DFT results

| formula | case | method | minimum F-Ga distance between adsorbate F and surface Ga [Å] |
|---|---|---|---|
| F₂/GaN(101̄0), clean surface | coverage 1.01 per nm², reacted: split into 2 × F (on Ga), 1 F-F bond opened | r2SCAN+rVV10 | 1.75 |